formula, space group, case, functional, mean outward shift of the defect site's first shell of neighbours [Å], largest shift of a host atom [Å]
Fe3GeZr2, P6_3/mmc, "neutral zirconium-on-iron antisite (ZrFe), 36-atom simulation cell", r2SCAN meta-GGA, 0.083, 0.113
CoNi2Si10Ti2, R-3m, "neutral nickel vacancy (VNi), 45-atom simulation cell", r2SCAN meta-GGA, -0.072, 0.212